Computed values

compound, system, functional, remark, ¹⁷O NMR quadrupolar coupling parameter C_Q [MHz], asymmetry ηQ of the quadrupole coupling tensor
amorphous InGaZnO4, "O atom (bonded to 2 In, 1 Ga and 1 Zn; 2.71 Å from the defect) at an O vacancy holding one H (charge -1; as H on metal; the missing O was bonded to 1 In, 1 Ga and 2 Zn; nearest metals Zn at 1.9 Å, Zn at 2.1 Å, In at 2.7 Å, Ga at 2.7 Å and Zn at 3.1 Å)", r²SCAN, "such values missed their lab check; a learned potential made the glass; metals trap two of the electrons, and in HSE06 such forms are almost never as stable as charge +1", -1.23, 0.35